formula  space group  functional  result
Al2WMo  C2/m  rev-vdW-DF2  near-Fermi-level density of states (DOS, window half-width ≈ 0.2 eV) 0.519 states/eV per atom; avg. Fermi velocity vF 6.473 10⁵ m/s
SnWTe4  P3m1, no. 156  LDA  near-Fermi-level density of states (DOS, window half-width ≈ 0.2 eV) 0.558 states/eV per atom